Within DD-PBE0 on HSE06 geometries, Si on In's site next to Zn on In's site in bixbyite In2O3 (space group Ia-3) (charge +1, spin 1/2, on the In site with 6 O at a mean 2.19 Å and the In site with 6 O at a mean 2.19 Å, about C1 symmetry, nucleus: Zn with 5 O at 2.03 to 2.21 Å, part of the defect, 4.54 Å from the atom with the most spin) (remark: a lower, rearranged state exists; the isotropic part lacks core polarization) is found to have an isotropic ⁶⁷Zn hyperfine coupling a of -0.67 MHz and an axial ⁶⁷Zn hyperfine coupling b (A∥ = a + 2b) of 0.11 MHz.
Within r2SCAN on HSE06 geometries, substitutional Zn on the Al site neighboring substitutional Li on the Al site in AlN (charge 0, spin 3/2, about Cs symmetry, nucleus: Zn with 4 N at 1.98 to 2.04 Å, part of the defect, 3.78 Å from the atom with the most spin) (remark: the isotropic part lacks core polarization) is found to have an isotropic ⁶⁷Zn hyperfine coupling a of -12.4 MHz and an axial ⁶⁷Zn hyperfine coupling b (A∥ = a + 2b) of 2.47 MHz.
Within r2SCAN on HSE06 geometries, Y on Al's site next to Zn on Al's site in α-Al2O3 (space group R-3c) (charge 0, spin 1/2, about C1 symmetry, nucleus: Zn with 5 O at 1.90 to 2.24 Å, part of the defect, 2.42 Å from the atom with the most spin) (remark: the isotropic part lacks core polarization) is found to have an isotropic ⁶⁷Zn hyperfine coupling a of -14.7 MHz and an axial ⁶⁷Zn hyperfine coupling b (A∥ = a + 2b) of -4.45 MHz.
Within PBEsol on HSE06 geometries, substitutional Zn on the Si site in 3C-SiC (3C polytype, charge -1, spin 1/2, about C3v symmetry, nucleus: Zn with 4 C at 2.01 to 2.19 Å, part of the defect, 2.19 Å from the atom with the most spin) (remark: the isotropic part lacks core polarization) is found to have an isotropic ⁶⁷Zn hyperfine coupling a of -11.3 MHz and an axial ⁶⁷Zn hyperfine coupling b (A∥ = a + 2b) of 10.4 MHz.
A missing Zn atom neighboring substitutional Li on the Zn site in ZnO (charge -1, spin 1, about C1 symmetry, nucleus: Zn with 4 O at 1.94 to 2.00 Å, 5.33 Å from the atom with the most spin) was studied in DFT-HSE06 (remark: the isotropic part lacks core polarization), where its isotropic ⁶⁷Zn hyperfine coupling a equals -9.08 MHz and its axial ⁶⁷Zn hyperfine coupling b (A∥ = a + 2b) equals -0.83 MHz.
Within DFT-HSE06, a Zn-on-Ga antisite neighboring substitutional Sn on the Ga site in ZnGaInO$_4$ (space group P2/m) (Ga and Zn ordered in rows, charge +1, spin 1/2, about C1 symmetry, nucleus: Zn with 4 O at 1.93 to 1.97 Å, 2.54 Å from the atom with the most spin) (remark: the isotropic part lacks core polarization) is found to have an isotropic ⁶⁷Zn hyperfine coupling a of -17.1 MHz and an axial ⁶⁷Zn hyperfine coupling b (A∥ = a + 2b) of 2.15 MHz.